Y₂AgAu₃ in P3̄m1, #164 was studied in r2SCAN, where its average volume of yttrium atoms by Bader partitioning equals 14.6 Å^3, its average volume of silver atoms by Bader partitioning equals 19.7 Å^3 and its average volume of gold atoms by Bader partitioning equals 26.2 Å^3.
Sc5MoN6 in C2/m was studied in r2SCAN, where its average volume of scandium atoms by Bader partitioning equals 8.5 Å^3, its average volume of molybdenum atoms by Bader partitioning equals 12.1 Å^3 and its average volume of nitrogen atoms by Bader partitioning equals 13.0 Å^3.
Dy₃Cu₄Ge₄ in Immm, #71 was studied in r2SCAN, where its average volume of dysprosium atoms by Bader partitioning equals 16.3 Å^3, its average volume of copper atoms by Bader partitioning equals 14.4 Å^3 and its average volume of germanium atoms by Bader partitioning equals 21.1 Å^3.
Within r2SCAN, Zr2Cu2Ga in P4/mbm is found to have an average volume of zirconium atoms by Bader partitioning of 15.1 Å^3, an average volume of copper atoms by Bader partitioning of 17.1 Å^3 and an average volume of gallium atoms by Bader partitioning of 19.9 Å^3.
Fr₄Pb₃F₁₀ in I4/mmm, #139 was studied in r2SCAN, where its average volume of francium atoms by Bader partitioning equals 41.5 Å^3, its average volume of lead atoms by Bader partitioning equals 20.9 Å^3 and its average volume of fluorine atoms by Bader partitioning equals 17.7 Å^3.
Within r2SCAN, LiAgBaF₆ in P312, #149 is found to have an average volume of lithium atoms by Bader partitioning of 3.0 Å^3, an average volume of silver atoms by Bader partitioning of 12.6 Å^3, an average volume of barium atoms by Bader partitioning of 26.2 Å^3 and an average volume of fluorine atoms by Bader partitioning of 16.3 Å^3.
Within r2SCAN, Rh₂PdGa₂ in P4/mbm, #127 is found to have an average volume of rhodium atoms by Bader partitioning of 16.4 Å^3, an average volume of palladium atoms by Bader partitioning of 16.9 Å^3 and an average volume of gallium atoms by Bader partitioning of 11.0 Å^3.
Cs2ReBr2Cl4 in I4/mmm was studied in r2SCAN+rVV10, where its average volume of cesium atoms by Bader partitioning equals 35.6 Å^3, its average volume of rhenium atoms by Bader partitioning equals 13.8 Å^3, its average volume of bromine atoms by Bader partitioning equals 34.9 Å^3 and its average volume of chlorine atoms by Bader partitioning equals 30.1 Å^3.
C₅H₅O₄Cl in P1̄, #2 was studied in r2SCAN+rVV10, where its average volume of carbon atoms by Bader partitioning equals 7.4 Å^3, its average volume of hydrogen atoms by Bader partitioning equals 4.4 Å^3, its average volume of oxygen atoms by Bader partitioning equals 16.8 Å^3 and its average volume of chlorine atoms by Bader partitioning equals 29.2 Å^3.
Within r2SCAN+rVV10, C₁₈H₁₄N₄OS in P2₁, #4 is found to have an average volume of carbon atoms by Bader partitioning of 10.0 Å^3, an average volume of hydrogen atoms by Bader partitioning of 6.2 Å^3, an average volume of oxygen atoms by Bader partitioning of 18.3 Å^3, an average volume of nitrogen atoms by Bader partitioning of 13.4 Å^3 and an average volume of sulfur atoms by Bader partitioning of 24.0 Å^3.
Within r2SCAN+rVV10, HgTe in P3₂21, #154 is found to have an average volume of mercury atoms by Bader partitioning of 27.1 Å^3 and an average volume of tellurium atoms by Bader partitioning of 34.6 Å^3.
ScZnGa₂ in P4/mmm, #123 was studied in r2SCAN, where its average volume of scandium atoms by Bader partitioning equals 11.1 Å^3, its average volume of zinc atoms by Bader partitioning equals 16.6 Å^3 and its average volume of gallium atoms by Bader partitioning equals 19.1 Å^3.
CrCoH in Pmma, #51 was studied in r2SCAN, where its average volume of chromium atoms by Bader partitioning equals 9.6 Å^3, its average volume of cobalt atoms by Bader partitioning equals 11.8 Å^3 and its average volume of hydrogen atoms by Bader partitioning equals 3.5 Å^3.
Cs₃Pr₃NpS₈ in R3̄m, #166 was studied in r2SCAN+rVV10, where its average volume of cesium atoms by Bader partitioning equals 37.5 Å^3, its average volume of praseodymium atoms by Bader partitioning equals 20.2 Å^3, its average volume of neptunium atoms by Bader partitioning equals 19.3 Å^3 and its average volume of sulfur atoms by Bader partitioning equals 34.5 Å^3.
AgTe₂S in Cm, #8 was studied in r2SCAN+rVV10, where its average volume of silver atoms by Bader partitioning equals 19.9 Å^3, its average volume of tellurium atoms by Bader partitioning equals 29.8 Å^3 and its average volume of sulfur atoms by Bader partitioning equals 24.0 Å^3.
Within r2SCAN, Ta4Fe3 in P6/mmm is found to have an average volume of tantalum atoms by Bader partitioning of 16.0 Å^3 and an average volume of iron atoms by Bader partitioning of 13.6 Å^3.
Within r2SCAN, Ti₂V₃Ni in R3̄m, #166 is found to have an average volume of titanium atoms by Bader partitioning of 11.5 Å^3, an average volume of vanadium atoms by Bader partitioning of 14.6 Å^3 and an average volume of nickel atoms by Bader partitioning of 17.8 Å^3.
Rb₂BeGeSe₄ in Fddd, #70 was studied in r2SCAN+rVV10, where its average volume of rubidium atoms by Bader partitioning equals 29.8 Å^3, its average volume of beryllium atoms by Bader partitioning equals 2.4 Å^3, its average volume of germanium atoms by Bader partitioning equals 15.0 Å^3 and its average volume of selenium atoms by Bader partitioning equals 40.0 Å^3.
Within r2SCAN, B2 ScMg is found to have an average volume of scandium atoms by Bader partitioning of 18.4 Å^3 and an average volume of magnesium atoms by Bader partitioning of 28.2 Å^3.
Within r2SCAN, FeNi₅Sb in P4/mmm, #123 is found to have an average volume of iron atoms by Bader partitioning of 10.1 Å^3, an average volume of nickel atoms by Bader partitioning of 11.9 Å^3 and an average volume of antimony atoms by Bader partitioning of 20.6 Å^3.
YbLuRh₄ in F4̄3m, #216 was studied in r2SCAN, where its average volume of ytterbium atoms by Bader partitioning equals 14.6 Å^3, its average volume of lutetium atoms by Bader partitioning equals 14.3 Å^3 and its average volume of rhodium atoms by Bader partitioning equals 18.5 Å^3.
anilite Cu₇S₄ was studied in r2SCAN, where its average volume of copper atoms by Bader partitioning equals 12.5 Å^3 and its average volume of sulfur atoms by Bader partitioning equals 19.8 Å^3.
Within r2SCAN+U, Mg₃Co₃(AsO₄)₄ in P2₁/c, #14 is found to have an average volume of magnesium atoms by Bader partitioning of 5.0 Å^3, an average volume of cobalt atoms by Bader partitioning of 10.6 Å^3, an average volume of arsenic atoms by Bader partitioning of 7.6 Å^3 and an average volume of oxygen atoms by Bader partitioning of 14.9 Å^3.
Within r2SCAN, SrScAu in P4/nmm, #129 is found to have an average volume of strontium atoms by Bader partitioning of 23.6 Å^3, an average volume of scandium atoms by Bader partitioning of 13.7 Å^3 and an average volume of gold atoms by Bader partitioning of 48.5 Å^3.
Within r2SCAN+rVV10, MnTaS₄ in P2/m, #10 is found to have an average volume of manganese atoms by Bader partitioning of 9.5 Å^3, an average volume of tantalum atoms by Bader partitioning of 11.8 Å^3 and an average volume of sulfur atoms by Bader partitioning of 24.2 Å^3.
Within r2SCAN, ordered Ta₀.₈Nb₀.₂Mo in P4/mmm, #123 is found to have an average volume of tantalum atoms by Bader partitioning of 15.5 Å^3, an average volume of niobium atoms by Bader partitioning of 15.0 Å^3 and an average volume of molybdenum atoms by Bader partitioning of 17.9 Å^3.
ordered VW₀.₇₅Mo₀.₂₅ in Pmmm, #47 was studied in r2SCAN, where its average volume of vanadium atoms by Bader partitioning equals 10.3 Å^3, its average volume of tungsten atoms by Bader partitioning equals 18.8 Å^3 and its average volume of molybdenum atoms by Bader partitioning equals 17.4 Å^3.
Ni₂Ir in Cm, #8 was studied in r2SCAN, where its average volume of nickel atoms by Bader partitioning equals 10.4 Å^3 and its average volume of iridium atoms by Bader partitioning equals 15.4 Å^3.
HoFeO3 in Pnma was studied in r2SCAN+U, where its average volume of holmium atoms by Bader partitioning equals 12.6 Å^3, its average volume of iron atoms by Bader partitioning equals 7.3 Å^3 and its average volume of oxygen atoms by Bader partitioning equals 12.0 Å^3.
Within r2SCAN, La₃Co₇Ni₂ in R3̄m, #166 is found to have an average volume of lanthanum atoms by Bader partitioning of 19.7 Å^3, an average volume of cobalt atoms by Bader partitioning of 14.5 Å^3 and an average volume of nickel atoms by Bader partitioning of 13.1 Å^3.
Within r2SCAN+rVV10, La₆Ge₂Te₃Se in C2/m, #12 is found to have an average volume of lanthanum atoms by Bader partitioning of 24.3 Å^3, an average volume of germanium atoms by Bader partitioning of 37.3 Å^3, an average volume of tellurium atoms by Bader partitioning of 42.8 Å^3 and an average volume of selenium atoms by Bader partitioning of 34.7 Å^3.
Within r2SCAN, La₂Rh₆B in Fm3̄m, #225 is found to have an average volume of lanthanum atoms by Bader partitioning of 17.4 Å^3, an average volume of rhodium atoms by Bader partitioning of 17.3 Å^3 and an average volume of boron atoms by Bader partitioning of 6.8 Å^3.